{"formula": "Rb2GeS3", "sg": "C2/m", "case": "+3% equibiaxial strain in (001)", "xc": "PBEsol", "longest Ge–neighbour distance in the first coordination sphere [angstrom]": 2.305, "strain perpendicular to the (001) plane [%]": -1.697}
{"formula": "Ge3Si3N8", "sg": "Pm", "case": "-0.75% equibiaxial strain in (100)", "xc": "PBE", "longest Ge–neighbour distance in the first coordination sphere [angstrom]": 1.865, "strain perpendicular to the (100) plane [%]": 0.569}
{"formula": "GeSi3O8", "sg": "C2", "case": "-1.6% biaxial strain in the (100) plane", "xc": "PBEsol", "longest Ge–neighbour distance in the first coordination sphere [angstrom]": 1.743, "strain perpendicular to the (100) plane [%]": 0.092}
{"formula": "ZrSi5C3Ge3", "sg": "Pm", "case": "under 8 GPa pressure", "xc": "PBEsol", "longest Ge–neighbour distance in the first coordination sphere [angstrom]": 3.005, "volumetric change [%]": -6.250}
{"formula": "Mo2Ti2Si3Ge", "sg": "Pm", "case": "-0.5% biaxial strain in the (001) plane", "xc": "PBEsol", "longest Ge–neighbour distance in the first coordination sphere [angstrom]": 3.012, "strain perpendicular to the (001) plane [%]": 0.475}
{"formula": "TiGeSi", "sg": "Fdd2", "case": "+1.6% biaxial strain in the (001) plane", "xc": "PBEsol", "longest Ge–neighbour distance in the first coordination sphere [angstrom]": 2.846, "strain perpendicular to the (001) plane [%]": -0.322}
{"formula": "Ge2BiSb3Te8", "sg": "Pm", "case": "+2% equibiaxial strain in (001)", "xc": "rev-vdW-DF2", "longest Ge–neighbour distance in the first coordination sphere [angstrom]": 2.903, "strain perpendicular to the (001) plane [%]": -2.139}
{"formula": "SnSi5Ge6", "sg": "Pmm2", "case": "[010] axis strained uniaxially by +1.5%", "xc": "PBEsol", "longest Ge–neighbour distance in the first coordination sphere [angstrom]": 2.625, "mean transverse strain ε_trans [%]": -0.335}
{"formula": "NaGe2N3", "sg": "Cmc21", "case": "-1.5% uniaxial strain along [010]", "xc": "PBE", "longest Ge–neighbour distance in the first coordination sphere [angstrom]": 1.894, "mean transverse strain ε_trans [%]": 0.372}
{"formula": "Ni2Ir2SiGe3", "sg": "Pm", "case": "+1% equibiaxial strain in (001)", "xc": "PBEsol", "longest Ge–neighbour distance in the first coordination sphere [angstrom]": 2.864, "strain perpendicular to the (001) plane [%]": -1.057}
{"formula": "Ni2Pt2GeSi3", "sg": "Pm", "case": "[010] axis strained uniaxially by +1%", "xc": "PBEsol", "longest Ge–neighbour distance in the first coordination sphere [angstrom]": 2.828, "mean transverse strain ε_trans [%]": -0.374}
{"formula": "Al2Y2GeSi", "sg": "Amm2", "case": "under 8 GPa pressure", "xc": "PBEsol", "longest Ge–neighbour distance in the first coordination sphere [angstrom]": 2.958, "volumetric change [%]": -7.197}
{"formula": "Ge5SiN8", "sg": "Pm", "case": "[001] axis strained uniaxially by -2%", "xc": "PBE", "longest Ge–neighbour distance in the first coordination sphere [angstrom]": 1.878, "mean transverse strain ε_trans [%]": 0.583}
{"formula": "GeSi3", "sg": "Fmm2", "case": "[001] axis strained uniaxially by -1.5%", "xc": "PBEsol", "longest Ge–neighbour distance in the first coordination sphere [angstrom]": 2.429, "mean transverse strain ε_trans [%]": 0.480}
{"formula": "ZrGeTe4", "sg": "Cmc21", "case": "[001] axis strained uniaxially by -1.2%", "xc": "r²SCAN+D3(BJ)", "longest Ge–neighbour distance in the first coordination sphere [angstrom]": 2.844, "mean transverse strain ε_trans [%]": 0.338}
{"formula": "HfGeTi2O8", "sg": "P2", "case": "+1.2% equibiaxial strain in (001)", "xc": "r2SCAN", "longest Ge–neighbour distance in the first coordination sphere [angstrom]": 1.935, "strain perpendicular to the (001) plane [%]": -1.424}